PdNi₃Pt₂Si₂ (Pm), keeping the PdNi₃Ge₂Si₂ lattice / DFT (PBE) (remark: doubtful) / density of states within about 0.2 eV of the Fermi energy: 0.392 states/eV per atom
Ge₂Ti₂Te₅ (P3̄m1), -0.75% (112̄0) biaxial strain / DFT-LDA / density of states within about 0.2 eV of the Fermi energy: 0.735 states/eV per atom
MnCrO₂ (I4₁/amd) / DFT (PBE) / density of states within about 0.2 eV of the Fermi energy: 0.270 states/eV per atom / spin polarization near EF: -28.65 % / max. atomic spin moment ms: 4.071 μ_B
TiNb₃Ru₄ (Cmmm) / r2SCAN+rVV10 / density of states within about 0.2 eV of the Fermi energy: 0.978 states/eV per atom
NaPAsI (Pmm2), keeping the AgPAsI lattice / PBEsol+SOC / density of states within about 0.2 eV of the Fermi energy: 0.291 states/eV per atom / average Fermi velocity: 7.259 10⁵ m/s
ScGaTe₂H₂ (Pmm2) / DFT-LDA (remark: doubtful: the k-mesh, or the interpolation on it, may be too coarse) / density of states within about 0.2 eV of the Fermi energy: 0.214 states/eV per atom
TiGeSi (Fdd2), +1.6% biaxial strain in the (001) plane / DFT (PBE) / density of states within about 0.2 eV of the Fermi energy: 0.376 states/eV per atom / energy difference ΔE with respect to the unstrained lattice: 8.641 meV atom⁻¹ / mean biaxial stress (tension positive): 5.470 GPa
W₃Mn (R3̄m) / r2SCAN meta-GGA / density of states within about 0.2 eV of the Fermi energy: 0.751 states/eV per atom / average Fermi velocity: 4.176 10⁵ m/s / spin polarization near EF: 40.82 % / max. atomic spin moment ms: 2.582 μ_B
ordered W₀.₂₅Mo₀.₇₅N (P3̄m1), under uniaxial strain of -2.25% in the [0001] direction, other dimensions fixed / DFT (PBE) / density of states within about 0.2 eV of the Fermi energy: 0.365 states/eV per atom
Au2CuSn (Pmm2) / PW91+SOC / density of states within about 0.2 eV of the Fermi energy: 0.291 states/eV per atom
ordered Hf₀.₅Ti₀.₅SeTe, ultrathin sheet / r2SCAN meta-GGA / density of states within about 0.2 eV of the Fermi energy: 0.235 states/eV per atom
Nb₆AlAs (Pm3̄), keeping the Nb₆AlSb lattice / WC / density of states within about 0.2 eV of the Fermi energy: 1.307 states/eV per atom
HfSnSe₄ (P4̄m2), at 1.5 GPa / DFT (PBE) / density of states within about 0.2 eV of the Fermi energy: 0.205 states/eV per atom
Ta4VC5 (R-3m) / DFT (PBEsol) / density of states within about 0.2 eV of the Fermi energy: 0.382 states/eV per atom
SiC (P-6m2) / DFT (PBEsol) / density of states within about 0.2 eV of the Fermi energy: 0.285 states/eV per atom / average Fermi velocity: 10.83 10⁵ m/s
SnReS₄ (P2/m) / r2SCAN+rVV10 / density of states within about 0.2 eV of the Fermi energy: 0.596 states/eV per atom